Calculated properties

Within r²SCAN+rVV10, (111)-oriented polar orthorhombic Hf0.5Zr0.5O2 (space group Pca2_1) between short-circuited (0001)-oriented ruthenium electrodes (6 cation planes thick, ordered alloy, hcp Ru strained to fit the film, abrupt single-domain model, polarization counted from cubic fluorite, with 1/2 H added for each outermost cation at its top interface) (remark: not checked against measurements) is found to have a difference between the polarities in the two interfaces' mean electron barrier (polarized up minus down) of -0.08 eV, an energy difference between the polarities (polarized up minus down) of -0.21 J/m² and a voltage on the top electrode that makes both polarities equally stable (to first order) of 0.31 V.
Within TASK on r²SCAN+rVV10 geometries, (001)-oriented polar orthorhombic Hf0.5Zr0.5O2 (space group Pca2_1) between short-circuited (110)-oriented molybdenum electrodes (8 cation planes thick, ordered alloy, bcc Mo strained to fit the film, abrupt single-domain model, polarization counted from cubic fluorite, with 1/2 F added for each outermost cation at its top interface) (remark: not checked against measurements) is found to have a difference between the polarities in the two interfaces' mean electron barrier (polarized up minus down) of 0.27 eV.
Within LDA on r²SCAN+rVV10 geometries, the Pt(111)/w-Al0.67Sc0.33N(0001)/Pt(111) capacitor in short circuit (8 cation planes thick, ordered alloy with zigzag chains of the rarer cation, fcc Pt strained to fit the film, abrupt single-domain model, with 2/3 N added for each outermost cation at its top interface) (remark: not checked against measurements; an electrode reconstructed) is found to have a difference between the polarities in the two interfaces' mean electron barrier (polarized up minus down) of -0.20 eV and an energy difference between the polarities (polarized up minus down) of -0.67 J/m².